Compound, Space group, Case, Functional, Remark, Result
zinc-blende Si0.5Ge0.5, -, "H interstitial (H_i), an ordered alloy, charge -1, atom: Si with 1 H at 1.61 Å and 4 Ge at 2.38 to 2.63 Å, 1.6 Å from the defect", HSE06 ΔSCF on r²SCAN geometries, such values missed their lab check; one k-point can split like atoms by about 0.3 eV; the frozen core may make Si's shifts 10 to 20% too large; it gave Si-H's shift the wrong sign, core-level Si 2p binding-energy shift (relative to the perfect crystal) -0.46 eV
monoclinic HfO2, #14, "N–C defect pair (NO–CO), charge +3, at a 3-fold site of O, C1 symmetry, atom: the defect's C, with 1 N and 2 Hf as neighbours", r²SCAN, -, "on-site force constant (stiffest axis, with all other atoms held) 104.7 eV/Å²; on-site force constant (middle axis, with all other atoms held) 8.70 eV/Å²; on-site force constant (softest axis, with all other atoms held) 4.22 eV/Å²"